monoclinic ZrO<sub>2</sub> (P2<sub>1</sub>/c), N substitutional on O, charge +4, at a 3-fold site of O, C1 symmetry, local vibrational mode: the 2nd highest of 2, an asymmetric O-N-O stretch by DFT-r2SCAN (remark: its lab check passed, but had no case like this) => isotopic shift in harmonic frequency on replacing the defect's ¹⁴N with ¹⁵N -18.7 cm-1